Simulation summary

When NbRu2Co in Pmm2 is calculated with DFT (LDA), the calculated band gap is 0.00 eV.

When TiLiAu in I4mm (on the lattice of TiPdAu) is calculated with DFT (LDA), the magnetic moment is 0.00 μB per atom.